cubic gallium arsenide, vacancy-Sn pair (V(As)–Sn(Ga)), total spin moment of 1 μB in the +1 charge state and 0 μB in the 0 charge state, with a metastable structure in the +1 charge state | DD-r2SCAN (remark: one charge is never the lowest (negative U); one vibration describes it poorly; from an extrapolated curve; such barriers missed their lab check, and real ones can be far lower) | classical capture barrier from the configuration-coordinate curves (hole capture at charge 0): 0.01 eV
Si2N2O [Cmc21], Sb on Si's site, net spin 1 μB at charge -2 and 0 μB at charge -3, in a metastable form at charge -3 | r²SCAN (remark: one charge is never the lowest (negative U); the same atoms are lower as another defect; such barriers missed their lab check, and real ones can be far lower) | classical capture barrier from the configuration-coordinate curves (electron capture at charge -2): 0.07 eV | Marcus capture barrier (electron capture at charge -2): 0.06 eV
h-boron nitride [P63/mmc], O dopant on a N site (O(N)), net spin moment: 0 μB for charge +1, 1 μB for charge 0 | HSE06 (remark: the carrier changes its orbital on the way; such barriers missed their lab check, and real ones can be far lower) | classical capture barrier from the configuration-coordinate curves (hole capture at charge 0): 2.12 eV
wurtzite GaN [P63mc], Mg on Ga's site next to a vacancy of N, net spin 0 μB at charge +2 and 1 μB at charge +1 | DD-r2SCAN (remark: one charge is never the lowest (negative U); such barriers missed their lab check, and real ones can be far lower) | classical capture barrier from the configuration-coordinate curves (electron capture at charge +2): 0.75 eV | Marcus capture barrier (electron capture at charge +2): 0.79 eV | classical capture barrier from the configuration-coordinate curves (hole capture at charge +1): 0.01 eV | Marcus capture barrier (hole capture at charge +1): 0.00 eV
argutite (germanium dioxide), Hg dopant on a Ge site (Hg(Ge)), net spin moment: 1 μB for charge -1, 0 μB for charge -2 | DD-r2SCAN (remark: such barriers missed their lab check, and real ones can be far lower) | classical capture barrier from the configuration-coordinate curves (electron capture at charge -1): 0.24 eV | Marcus capture barrier (electron capture at charge -1): 0.30 eV | Marcus capture barrier (hole capture at charge -2): 0.95 eV
IGZO (InGaZnO4) [P2/m], Si-N pair (Si(Ga)–N(O)), cation-ordered structure, O site coordinated by 2 Ga + 2 Zn (mean distance 2.03 Å), total magnetic moment 1 μB for q = +1 and 0 μB for q = 0 | HISS (remark: such barriers missed their lab check, and real ones can be far lower) | classical capture barrier from the configuration-coordinate curves (electron capture at charge +1): 0.06 eV | Marcus capture barrier (electron capture at charge +1): 0.05 eV | classical capture barrier from the configuration-coordinate curves (hole capture at charge 0): 0.18 eV | Marcus capture barrier (hole capture at charge 0): 0.12 eV
diamond cubic silicon, O-N pair (O(i)–N(i)), net spin moment: 1 μB for charge 0, 0 μB for charge -1 | HSE06 (remark: one charge is never the lowest (negative U); such barriers missed their lab check, and real ones can be far lower) | classical capture barrier from the configuration-coordinate curves (electron capture at charge 0): 0.01 eV | Marcus capture barrier (electron capture at charge 0): 0.01 eV | Marcus capture barrier (hole capture at charge -1): 0.78 eV
cubic scandium oxide, F dopant on an O site (F(O)), net spin moment: 0 μB for charge +1, 1 μB for charge 0 | DD-r2SCAN (remark: from an extrapolated curve; such barriers missed their lab check, and real ones can be far lower) | classical capture barrier from the configuration-coordinate curves (electron capture at charge +1): 0.03 eV | Marcus capture barrier (electron capture at charge +1): 0.04 eV
C-type yttrium oxide, Fe dopant on an Y site (Fe(Y)), Y site in a shell of 6 O, mean radius 2.28 Å, charge states +1 and 0 with net moments of 4 μB and 5 μB respectively | r²SCAN (remark: such barriers missed their lab check, and real ones can be far lower) | classical capture barrier from the configuration-coordinate curves (electron capture at charge +1): 1.15 eV
monoclinic HfO2 [P21/c], C on O's site next to Sn on Hf's site, on the O site with 4 Hf neighbours at a mean 2.20 Å, net spin 2 μB at charge 0 and 1 μB at charge -1, in a metastable form at charge 0 | HISS (remark: one charge is never the lowest (negative U); the host also self-traps holes; such barriers missed their lab check, and real ones can be far lower) | classical capture barrier from the configuration-coordinate curves (hole capture at charge -1): 1.30 eV | Marcus capture barrier (hole capture at charge -1): 1.14 eV
hexagonal lanthanum oxide [P-3m1], Si dopant on a La site (Si(La)), total spin moment of 1 μB in the 0 charge state and 0 μB in the -1 charge state, with a metastable structure in the 0 charge state | HISS (remark: one charge is never the lowest (negative U); the host also self-traps holes; such barriers missed their lab check, and real ones can be far lower) | classical capture barrier from the configuration-coordinate curves (hole capture at charge -1): 1.55 eV | Marcus capture barrier (hole capture at charge -1): 1.37 eV
monoclinic gallium oxide, vacancy-Ca pair (V(O)–Ca(Ga)), CN(O site) = 3 Ga at 1.91 Å on average, CN(Ga site) = 6 O at 2.00 Å on average, total moment 0 μ_B in the +1 charge state and 1 μ_B in the 0 charge state | DD-r2SCAN (remark: one charge is never the lowest (negative U); one vibration describes it poorly; the host also self-traps holes; such barriers missed their lab check, and real ones can be far lower) | classical capture barrier from the configuration-coordinate curves (hole capture at charge 0): 1.13 eV
MgO [Fm-3m], Ti on Mg's site, net spin 1 μB at charge +1 and 2 μB at charge 0 | HISS (remark: the carrier changes its orbital on the way; from an extrapolated curve; such barriers missed their lab check, and real ones can be far lower) | classical capture barrier from the configuration-coordinate curves (electron capture at charge +1): 0.16 eV
zinc-blende ZnSe [F-43m], Ti on Zn's site, net spin 0 μB at charge +2 and 1 μB at charge +1 | r²SCAN (remark: such barriers missed their lab check, and real ones can be far lower) | classical capture barrier from the configuration-coordinate curves (electron capture at charge +2): 1.11 eV | Marcus capture barrier (electron capture at charge +2): 1.21 eV | classical capture barrier from the configuration-coordinate curves (hole capture at charge +1): 0.00 eV | Marcus capture barrier (hole capture at charge +1): 0.00 eV
HfZrO4 [Pc], Fe on Hf's site, net spin 5 μB at charge +1 and 6 μB at charge 0 | r²SCAN (remark: the same atoms are lower as another defect; the spin is unsure; a lower electronic state was found; the host also self-traps holes; from an extrapolated curve; such barriers missed their lab check, and real ones can be far lower) | classical capture barrier from the configuration-coordinate curves (hole capture at charge 0): 0.05 eV | Marcus capture barrier (hole capture at charge 0): 0.07 eV
zircon (ZrSiO4), Al dopant on a Si site (Al(Si)), net spin moment: 1 μB for charge 0, 0 μB for charge -1 | r²SCAN (remark: the same atoms are lower as another defect; from an extrapolated curve; such barriers missed their lab check, and real ones can be far lower) | classical capture barrier from the configuration-coordinate curves (hole capture at charge -1): 0.04 eV | Marcus capture barrier (hole capture at charge -1): 0.05 eV